DFT results

Task: estimate the HSE06 hybrid DFT result for Y on La's site next to interstitial O in hexagonal La2O3 [P-3m1] (remark: shallow levels aren't counted).
Answer: max. stable charge state 2 e and min. stable charge state -2 e